DFT results

[PBEsol ΔSCF on r2SCAN+rVV10 geometries] bare CoSi2(111), ending in a Si-Co-Si trilayer, surface Co atom (bonded to 7 Si, and to I of the adsorbate; 0.4 Å below the adsorbate-free surface's top heavy atom) beside intact adsorbed SiH2I2, coverage 0.91 per nm² (remark: its lab check passed, but had no case like this; its calibration, in a metal, may not carry over; at best metastable, as a reacted form is lower): Co 2p3/2 binding energy (referenced to the Fermi level, calibrated to one measured line) = 778.27 eV